Calculated properties

When an N vacancy with added H near the interface of Al2O3 on GaN(0001) (1.5 Å into the GaN from interface 1, the Ga face, (0001), of GaN against Al2O3) is calculated with HSE06 (remark: one site in one model; the defect moves or rebonds away from this site; includes a wider rearrangement of the stack; the passivant doesn't stay bonded at the defect; its depth differs with its charge; not checked against measurements), the binding energy (positive if bound) relative to interstitial H 5.1 Å into the GaN (Fermi level at the VBM of GaN) is 0.29 eV and the binding energy (positive if bound) relative to interstitial H 5.1 Å into the GaN (Fermi level at mid-gap of GaN) is 0.55 eV.